DFT results

Within r2SCAN, the Mössbauer signal from 121Sb nuclei in monoclinic O₇P₂Sb [P2₁/c] is found to have an isomer shift against InSb (Sb) of -3.25 mm/s, a quadrupole coupling (Sb) of -1.51 mm/s, a field gradient Vzz (Sb) of 3.44 ×10²¹ V/m² and a field gradient's asymmetry (Sb) of 0.40.